Simulation summary

HgLi2Br4 in I-4, tetragonal was studied in r²SCAN+rVV10, where its electron density of states mass equals 0.48 m_e, its effective density of conduction states at 300 K equals 8.4e+18 per cm³, its distance to the next conduction band equals 2.95 eV, its hole mass equals 1.7 m_e, its hole density of states mass equals 3.7 m_e and its effective density of valence states at 300 K equals 1.8e+20 per cm³.
Within r²SCAN, MgF2 in I4_1/amd, tetragonal is found to have an electron density of states mass of 0.56 m_e, an effective density of conduction states at 300 K of 1.1e+19 per cm³, a hole mass of 5.4 m_e, a hole density of states mass of 15 m_e, an effective density of valence states at 300 K of 1.4e+21 per cm³ and a distance to the next valence band of 0.00 eV.
Within r²SCAN+U, CrCdTlF6 in Imma, orthorhombic is found to have an electron density of states mass of 6.3 m_e, an effective density of conduction states at 300 K of 4e+20 per cm³, a distance to the next conduction band of its spin of 0.35 eV, a hole mass of 7.1 m_e, a hole density of states mass of 7.9 m_e and an effective density of valence states at 300 K of 5.6e+20 per cm³.
Ge2Nb2O7 in P2_1, monoclinic was studied in r²SCAN, where its electron density of states mass equals 2.8 m_e, its effective density of conduction states at 300 K equals 1.2e+20 per cm³, its distance to the next conduction band equals 0.11 eV, its hole mass equals 3.4 m_e, its hole density of states mass equals 3.0 m_e and its effective density of valence states at 300 K equals 1.3e+20 per cm³.
DyAgZrS4 in Imma was studied in r²SCAN, where its electron density of states mass equals 0.43 m_e, its effective density of conduction states at 300 K equals 7e+18 per cm³, its distance to the next conduction band equals 0.24 eV, its hole mass equals 0.57 m_e, its hole density of states mass equals 0.74 m_e and its effective density of valence states at 300 K equals 1.6e+19 per cm³.
Within r²SCAN+rVV10, C6H13O3P in P2_1/m, monoclinic is found to have an electron density of states mass of 0.95 m_e, an effective density of conduction states at 300 K of 2.3e+19 per cm³, a distance to the next conduction band of 1.01 eV, a hole mass of 3.9 m_e, a hole density of states mass of 7.5 m_e and an effective density of valence states at 300 K of 5.2e+20 per cm³.
SnMnPb2Br8 in P2/m, monoclinic was studied in r²SCAN+U+rVV10, where its electron density of states mass equals 2.1 m_e, its effective density of conduction states at 300 K equals 7.9e+19 per cm³, its distance to the next conduction band of its spin equals 0.04 eV, its hole mass equals 1.1 m_e, its hole density of states mass equals 1.8 m_e and its effective density of valence states at 300 K equals 5.9e+19 per cm³.
Within r²SCAN+rVV10, AgCsBr6 in P-1, triclinic is found to have an electron density of states mass of 1.2 m_e, an effective density of conduction states at 300 K of 3.5e+19 per cm³, a distance to the next conduction band of 2.06 eV, a hole mass of 2.2 m_e, a hole density of states mass of 4.5 m_e and an effective density of valence states at 300 K of 2.4e+20 per cm³.
Within r²SCAN, Pb5TeO8 in P2_1/c, monoclinic is found to have an electron density of states mass of 0.85 m_e, an effective density of conduction states at 300 K of 2e+19 per cm³, a distance to the next conduction band of 0.15 eV, a hole mass of 2.6 m_e, a hole density of states mass of 3.3 m_e and an effective density of valence states at 300 K of 1.5e+20 per cm³.
Ba2Se3 in Cmc2_1, orthorhombic was studied in r²SCAN+rVV10, where its electron density of states mass equals 3.5 m_e, its effective density of conduction states at 300 K equals 1.6e+20 per cm³, its distance to the next conduction band equals 0.08 eV, its hole mass equals 0.49 m_e, its hole density of states mass equals 2.5 m_e and its effective density of valence states at 300 K equals 9.7e+19 per cm³.
VMg2Br6 in P-31m, trigonal was studied in r²SCAN+U+rVV10, where its electron density of states mass equals 12 m_e, its effective density of conduction states at 300 K equals 1.1e+21 per cm³, its distance to the next conduction band of its spin equals 0.00 eV, its hole mass equals 11 m_e, its hole density of states mass equals 9.7 m_e and its effective density of valence states at 300 K equals 7.6e+20 per cm³.
C16H20N2OS in P-1 was studied in r²SCAN+rVV10, where its electron density of states mass equals 6.6 m_e, its effective density of conduction states at 300 K equals 4.3e+20 per cm³, its distance to the next conduction band equals 0.23 eV, its hole mass equals 23 m_e, its hole density of states mass equals 8.4 m_e and its effective density of valence states at 300 K equals 6.1e+20 per cm³.
IrCuBa2O6 in I4/mmm, tetragonal was studied in r²SCAN, where its electron density of states mass equals 2.8 m_e, its effective density of conduction states at 300 K equals 1.2e+20 per cm³, its distance to the next conduction band of its spin equals 0.13 eV, its hole mass equals 5.2 m_e, its hole density of states mass equals 8.9 m_e and its effective density of valence states at 300 K equals 6.7e+20 per cm³.
AlPNCl5 in P-1, triclinic was studied in r²SCAN+rVV10, where its electron density of states mass equals 8.1 m_e, its effective density of conduction states at 300 K equals 5.8e+20 per cm³, its distance to the next conduction band equals 0.08 eV, its hole mass equals 4.2 m_e, its hole density of states mass equals 6.6 m_e and its effective density of valence states at 300 K equals 4.2e+20 per cm³.
ScK3S3 in C2/m, monoclinic was studied in r²SCAN+rVV10, where its electron density of states mass equals 3.5 m_e, its effective density of conduction states at 300 K equals 1.6e+20 per cm³, its distance to the next conduction band equals 0.73 eV, its hole mass equals 6.9 m_e, its hole density of states mass equals 8.1 m_e and its effective density of valence states at 300 K equals 5.7e+20 per cm³.
Within r²SCAN+U, UNaICl4 in C2/m, monoclinic is found to have an electron density of states mass of 13 m_e, an effective density of conduction states at 300 K of 1.2e+21 per cm³, a distance to the next conduction band of its spin of 0.00 eV, a distance to the conduction bottom of the other spin of 0.99 eV, a hole mass of 45 m_e and a hole density of states mass of 13 m_e.